4H-SiC (P6<sub>3</sub>mc, No. 186), Mn<sub>Si</sub>, 4H polytype, charge -1, spin 2, on the quasi-cubic site of Si, about Cs symmetry, nucleus: C with 3 Si at 1.85 to 1.87 Å and 1 Mn at 2.01 Å, 2.01 Å from the atom with the most spin by DD-PBE0 on HSE06 geometries → isotropic ¹³C hyperfine coupling a -14.6 MHz, axial ¹³C hyperfine coupling b (A∥ = a + 2b) -2.22 MHz, net spin on the atom (in its Voronoi cell) -0.098 electrons